According to BEEF-vdW on rescaled rev-vdW-DF2 geometries, B in place of one Si atom 0.6 Å below the Si-terminated hexagonal MoSi2(10-11) surface (remark: the same calculation in rev-vdW-DF2 missed its lab check on pure metals) has a reaction energy of B-for-Si substitution by BH3 gas, with 3/2 H2(g) and solid Si as by-products of 0.38 eV and a segregation energy ΔE_seg referenced to a like site 4.5 Å beneath the surface (negative values favour this site) of -0.18 eV. According to RPBE on rescaled rev-vdW-DF2 geometries, As_Mo in Mo(100) (site depth 1.4 Å) (remark: the same calculation in rev-vdW-DF2 missed its lab check on pure metals) has a reaction energy of As-for-Mo substitution by AsH3 gas, with 3/2 H2(g) and solid Mo as by-products of 0.24 eV and a segregation energy ΔE_seg referenced to a like site 4.6 Å beneath the surface (negative values favour this site) of -0.23 eV.